DFT results

Ru(0001) (clean surface), inhibitor layer of 2,2,6,6-tetramethyl-3,5-heptanedione (enol) (bound by Hthd → C11H19O2* + ½ H2), 1.57 nm² periodic slab, molecular surface concentration 0.6 nm⁻² | r2SCAN+rVV10 | mean C–Ru bond distance between adsorbate and surface 2.30 Å | mean O–Ru bond distance between adsorbate and surface 2.17 Å | mean Bader charge of the largest adsorbed fragment of a molecule -1.14 e | inhibitor-induced change in the dipole moment of the cell, relative to the uninhibited surface, positive if its positive end points away from the surface 0.86 e Å